the reaction SiBr3I* → SiBr2I* + Br* on Si-terminated NbSi2(10-12) by harmonic transition-state theory on rev-vdW-DF2 (remark: this method missed its lab check on barriers; only an estimate, as no saddle converged) → log10 of the forward rate constant in s⁻¹ (200 °C) 8.7, log10 of the forward rate constant in s⁻¹ (300 °C) 9.4, log10 of the forward rate constant in s⁻¹ (400 °C) 9.9, log10 of the backward rate constant in s⁻¹ (300 °C, per site at unit coverages) -4.5, log10 of the reaction probability per collision from the gas (300 °C) -2.1
bare Ru(0001) slab, surface Ru atom (bonded to H and 9 Ru; level with the adsorbate-free surface's top heavy atom; one of 6 alike) beside reacted PH3 (split into P (on Ru) and 3 × H (on Ru)), areal coverage of 0.99 per square nanometer by r2SCAN on r2SCAN+rVV10 geometries (remark: other products may be lower) → Bader charge of Ru (ground state) 0.02 e, Bader charge of Ru (with the core hole, counting its charge) -0.27 e